DFT results

compound	symmetry	theory	result
K2VTe3O12	R-3m	r2SCAN+rVV10	mean atomic volume 13.9 Å³ per atom
Ni2CuAl	Pmma	RPBE	E_ads(O) from RPBE -0.22 eV; E_ads(C) from RPBE 2.07 eV; DFT-RPBE ΔΔE_ads(C − O) 2.29 eV